DFT results

Within r2SCAN, Ho6WO12 [R-3, #148] (at 300 K) is found to have an upper cut-off frequency enclosing 50% of the integrated spectral thermal conductivity κ(ω) for 100 nm grains of 62 1/cm and an upper cut-off frequency enclosing 90% of the integrated spectral thermal conductivity κ(ω) for 100 nm grains of 234 1/cm. Within r2SCAN, Y2CuGe4O12 [P-1] (at 600 K) is found to have an ω at 50% κ_ph accumulation of 57 1/cm and an ω at 90% κ_ph accumulation of 252 1/cm. Within r2SCAN, cotunnite-type SrH2 (at 300 K) is found to have a cubic anharmonic force as a percentage of the harmonic force at classical thermal displacements of 20, a percentage share of four-phonon interactions in the scattering of heat-conducting phonons of 8 and an off-diagonal contribution to lattice thermal conductivity in percent of 2. monoclinic NbTe2 [C2/m, #12] was studied in r²SCAN+rVV10, where its F_vib(50 K) equals 25 meV/atom, its F_vib(100 K) equals 19 meV/atom, its F_vib(200 K) equals -4 meV/atom, its F_vib(298 K) equals -39 meV/atom, its F_vib(600 K) equals -190 meV/atom and its F_vib(1000 K) equals -449 meV/atom.